First-principles data

orthorhombic TiHf₃O₈ (Immm, no. 71) / PBE / mean high-frequency relative permittivity 5.362 / directionally averaged long-wavelength refractive index 2.316
VPtNi (Pmmm) / PBE (remark: doubtful: it includes the strain energy of another functional's geometry) / heat of formation -0.4 eV/atom
zinc-blende SiGe / PET-OMAD-S (machine-learned potential) / longitudinal acoustic velocity (polycrystalline average) 5.926 km/s / polycrystalline shear wave velocity 3.427 km/s / Debye temperature ΘD from the average sound velocity 409.2 K
Sb₂STe₂, substitutional zinc on the antimony site (5-fold site) in a sheet, site fraction 1/12 / r²SCAN (remark: doubtful) / WF 5.5 eV
orthorhombic ditantalum carbide (Ta₂C) (Pbcn, no. 60) / PBEsol / length of lattice vector a 4.901 Å / unit-cell parameter b 6.207 Å / lattice constant c 5.365 Å / crystal density 15.22 g/cm³ / average nearest-neighbour interatomic distance 2.161 Å / shortest interatomic distance 2.161 Å [lab value: Ta2C (P-3m1): density = 15.1 g/cm³ (298 K)]
epsilon-indium(II) selenide (P6̄m2, no. 187), isolated sheet, thickness of 3 layers / PET-OMAD-S+D3(BJ) (machine-learned potential) / cleaving energy 0.5 J m-2
orthorhombic ZrHfY₄O₁₀ (Amm2, no. 38) / HSE06 / calculated energy gap 5.8 eV
orthorhombic NbY₂LaO₇ (Cmcm, no. 63) / SevenNet-0+D3(BJ) (machine-learned potential) / G_Hill 73.16 GPa / modulus of elasticity (Hill average) 185.8 GPa / maximum zone-centre phonon frequency ω_max of the modelled cell 798.7 cm-1
monoclinic Ga₅N₂As₃ (Cm, no. 8), neutral gallium vacancy (next to 4 As), 30-site supercell, all Δμ = 0 relative to the elemental phases / PBEsol+D3(BJ) (remark: doubtful: it includes the strain energy of another functional's geometry) / E_form 2.4 eV
rhombohedral GeSiCSn(112̄0) slab (R3m, no. 160), 7.5 Å thick film / PBEsol / ionisation energy 4.5 eV
tetragonal Cd₂SSe (P4̄m2, no. 115), neutral selenium vacancy, 32-atom supercell at +1.5% equibiaxial strain parallel to (001), pure elements as reservoirs / PBEsol / E_form 2.8 eV
rhombohedral In₂CS (R3m, no. 160), substitutional titanium on the indium site (4-fold site), site fraction 1/14 / PBE / length of lattice vector a 3.837 Å / lattice constant c 19.91 Å / mean dopant–nearest-neighbour distance 1.943 Å / change in cell volume per atom -1.161 %